{"compound": "2H-AlN", "system": "platinum substituting for aluminum, charge +2, spin 1/2, about Cs symmetry, nucleus: Al with 4 N at 1.87 to 1.96 Å, 3.25 Å from the atom with the most spin, mean of 2 alike", "method": "r2SCAN on HSE06 geometries", "²⁷Al quadrupolar coupling constant [MHz]": 5.41, "net spin within the atom's Voronoi cell [electrons]": 0.003}
{"compound": "monoclinic HfO2", "system": "complex formed by lutetium substituting for hafnium and sulfur substituting for oxygen, charge 0, spin 1/2, on the O site with 3 Hf at a mean 2.08 Å, about C1 symmetry, nucleus: O with 3 Hf at 2.12 to 2.24 Å and 1 Lu at 2.29 Å, 2.89 Å from the atom with the most spin", "method": "r2SCAN on HSE06 geometries", "remark": "this charge is never the stable one; in a test radical the isotropic part was over 25% off the all-electron value", "¹⁷O hyperfine coupling (A_xx + A_yy + A_zz)/3 [MHz]": -17.1, "uniaxial hyperfine constant b of the oxygen-17 nucleus (A∥ = a + 2b) [MHz]": -6.96}
{"compound": "wurtzite GaN", "space_group": "P6_3mc, hexagonal", "system": "complex formed by aluminum substituting for gallium and a fluorine interstitial defect, charge 0, spin 1/2, about Cs symmetry, nucleus: N with 4 Ga at 1.93 to 1.97 Å, 2.69 Å from the atom with the most spin", "method": "hybrid DFT (HSE06)", "remark": "this charge is never the stable one", "nitrogen-14 hyperfine interaction tensor eigenvalue closest to zero [MHz]": 11.6, "intermediate-magnitude principal value of the ¹⁴N hyperfine tensor [MHz]": 11.8, "largest-magnitude principal value of the ¹⁴N hyperfine tensor [MHz]": 24.6, "core-polarization correction to the ¹⁴N Fermi-contact hyperfine coupling [MHz]": -4.09}
{"compound": "rutile SnO2", "space_group": "P42/mnm", "system": "In on Sn's site, charge 0, spin 1/2, about Cs symmetry, nucleus: Sn with 6 O at 2.01 to 2.17 Å, 2.17 Å from the atom with the most spin", "method": "DD-PBE0 on HSE06 geometries", "net spin within the atom's Voronoi cell [electrons]": -0.006}
{"compound": "*HCOOH → *HCOO + *H on Mo(110) predosed with oxygen to 6.2 atoms nm⁻²", "system": "in-plane cell area 1.12 nm²", "method": "RPBE//rev-vdW-DF2", "remark": "the barrier may be too high, as the path starts above the reactants' lowest state", "forward barrier E_a,fwd, referenced to the adsorbed reactant [eV]": 0.30}
{"compound": "Si(100)-(2×1), with one I on each dimer atom", "system": "etch step (*Si)2(*SiI)SiI + Br(g) → (*Si)2SiIBr + *SiI• (Br• breaking the Si-Si dimer bond), 1.18 nm² cell", "method": "RPBE//r2SCAN+rVV10", "remark": "r2SCAN+rVV10 missed its lab check on barriers; includes the strain of a crowded layer; semilocal DFT tends to lower or remove radicals' barriers", "activation energy E_a, referenced to the adsorbed state [eV]": 1.55, "E_TS − E_intermediate for the reverse step [eV]": 0.21, "overall barrier (largest rise from any state to a later one) [eV]": 1.63}
{"compound": "amorphous multicomponent oxide with In, Ga and Zn cations in a mole ratio of 1:1:4", "system": "Ga atom (bonded to 4 O; 3.76 Å from the defect) at an O vacancy holding one H (charge -1; as H on metal; the missing O was bonded to 1 Ga and 2 Zn; nearest metals Zn at 1.4 Å, Ga at 1.8 Å, Zn at 2.0 Å, Zn at 3.4 Å and In at 3.6 Å)", "method": "HSE06 on r2SCAN geometries", "remark": "such values missed their lab check; a learned potential made the glass; it may ionize in a larger cell; metals trap two of the electrons, and in HSE06 such forms are almost never as stable as charge +1", "⁷¹Ga quadrupolar coupling constant C_Q [MHz]": 13.3}
{"compound": "aqueous conversion of [Cu(C3H4N2)2(OH)(H2O)2]⁺ (square pyramidal, doublet, ligand bound by 2 ring N, protonated at ring N ×2) to [Cu(C3H4N2)2(OH)(H2O)]⁺ (square planar, doublet, ligand bound by 2 ring N, protonated at ring N ×2)", "system": "balanced by liquid water; ligand, in any protonation state: imidazole", "method": "r2SCAN-D4/SMD//B3LYP-D4 with no outer waters", "remark": "not checked against measurements", "standard Gibbs energy change (ΔG°, 25 °C) [kJ mol⁻¹]": 2.0}
{"compound": "zinc-blende ZnS", "system": "nickel substituting for zinc, most favourable atomic arrangement for each defect charge", "method": "DFT (r2SCAN)", "remark": "not checked against measurements", "P_min (q = 0), lowest principal value of the elastic dipole tensor P_ij (P > 0 for expansion) [eV]": -2.4, "median of the three elastic dipole tensor eigenvalues for the defect with charge 0 (positive when the crystal tends to expand) [eV]": -2.4, "largest principal value of the elastic dipole tensor in charge state 0 (positive for lattice expansion) [eV]": 0.6}
{"compound": "CuAl2", "space_group": "I4/mcm", "system": "free-standing 1.1 nm thick (100) film, 11 atomic layers, both faces Al-terminated and cut 1.09 Å above the next Al layer, with 3.5 N atoms/nm² adsorbed in an ordered layer on the top face", "method": "DFT (r2SCAN)", "remark": "partly reconstructed from the ideal cut", "geometry-optimised interlayer separation (layers 1 and 2 from the top) [Å]": 1.019, "geometry-optimised interlayer separation (layers 2 and 3 from the top) [Å]": 0.709, "geometry-optimised interlayer separation (layers 3 and 4 from the top) [Å]": 1.205}
{"compound": "V_O near the m-HfO2(001)/a-SiO2 interface", "system": "2.2 Å into the amorphous SiO2 from interface 1, total charge 0, reaction: among the atoms of Si-Si + HCl, a step that breaks Si-Si and Cl-H and forms Hf-Cl, Hf-O, Si-Cl, Si-O and Si-H", "method": "HISS + transition-state theory with a kT/h prefactor", "remark": "one path at one site in one model; a more direct path may be much lower; HSE06 and r2SCAN have different tops; r2SCAN's zero-point terms may not suit the hybrids; not checked against measurements", "log10(k_forward [s⁻¹]), ZPE included, at 125 °C": 0.5, "log10(k_forward [s⁻¹]), ZPE included, at 400 °C": 5.8, "zero-point-corrected log10 of the reverse reaction rate in s⁻¹ at 125 °C": -30.6, "zero-point-corrected log10 of the reverse reaction rate in s⁻¹ at 400 °C": -12.6}
{"compound": "PbZrO3", "space_group": "Pbam", "system": "interstitial Co", "method": "r2SCAN with HSE06 band edges", "remark": "a lower state may be missing", "ZPL energy for hole capture by the +1 charge state [eV]": 2.21, "Franck-Condon shift d_FC for capture of a hole by a center of charge +1 [eV]": 1.26, "full width at half maximum of the emission band at 300 K for hole capture at charge +1 [eV]": 0.68}
{"compound": "H2O adsorbed on the Rh(211) surface with 1.7 preadsorbed EtCp ligands per nm²", "system": "in-plane cell area 1.78 nm²", "method": "r2SCAN+rVV10//rev-vdW-DF2", "remark": "the same calculation in rev-vdW-DF2 missed its lab check on clean surfaces; the slab's lower magnetic state isn't used; the clean surface's cell may differ in width", "change in E_ads with respect to the pristine surface (positive = less strongly bound) [eV]": 0.06}
{"compound": "polar orthorhombic (Pca21) Hf0.5Zr0.5O2 with Al on 3.12% of the cation sites and H on 1.56% of the anion sites", "system": "stress-free, one quasi-random Zr16Hf15AlO63H cell, single domain, axis 1 the long one and 3 along the polarization as counted from fluorite", "method": "r2SCAN+rVV10", "clamped-ion term e33^(0) [C m⁻²]": 0.62, "e33^int [C m⁻²]": -2.27, "elastic stiffness coefficient C33, clamped-ion contribution [GPa]": 434}
{"compound": "hexafluorobutadiene adsorbed on bare wurtzite ZnO(10-10)", "system": "molecularly adsorbed at 0.75 per nm²", "method": "rev-vdW-DF2//r2SCAN+rVV10", "remark": "not checked against measurements; a bond of the surface opens", "adsorption energy (negative if bound) [eV]": -1.84}
{"compound": "Cl atom transfer from adsorbed AlHCl2 to the Al-terminated NiAl(100) surface, leaving AlHCl*", "method": "rev-vdW-DF2", "remark": "this method missed its lab check", "forward barrier E_a,fwd, referenced to the adsorbed reactant [eV]": 0.26, "transition-state level on the energy profile, with the gas-phase reactant as zero [eV]": -2.33}